Simulation summary

* Sr2Co2GaGe (P4mm): SevenNet-l3i5 (machine-learned potential) enthalpy of formation -0.41 eV atom⁻¹
* CGe$_2$Pb$_5$ (I$\bar{4}$2m, #121): HSE06 enthalpy of formation 0.63 eV atom⁻¹
* Ta$_2$W$_3$CN$_4$ (P3m1, #156): LDA enthalpy of formation -1.11 eV atom⁻¹
* Ta$_3$Ti$_3$Ge$_2$Si (P$\bar{6}$2m, #189): PET-OMat-S (machine-learned potential) enthalpy of formation -0.55 eV atom⁻¹
* Pt$_2$Co$_4$AlGa$_5$ (I4/mmm, #139): r2SCAN enthalpy of formation -0.34 eV atom⁻¹
* NbIrGa (P$\bar{6}$2m, #189): r2SCAN enthalpy of formation -0.63 eV atom⁻¹
* Y$_2$Ni$_4$SnSi$_3$ (Amm2, #38): PBEsol enthalpy of formation -0.80 eV atom⁻¹
* GaAl$_2$NAs$_2$ (Imm2, #44): PBEsol enthalpy of formation -0.46 eV atom⁻¹
* ZnGa2GeN4 (Pmm2): PBEsol enthalpy of formation -0.38 eV atom⁻¹
* spinel CdIn2O4 (Fd-3m): LDA enthalpy of formation -1.65 eV atom⁻¹
* CaTiSiO$_5$ (C2/c, #15): PBEsol enthalpy of formation -3.13 eV atom⁻¹ [lab value: CaTiSiO5 (sphene): formation enthalpy = -2596.6 kJ/mol (298.15 K)]
* ordered ScSe$_{0.5}$S$_{0.5}$ (R3m, #160): r2SCAN enthalpy of formation -2.01 eV atom⁻¹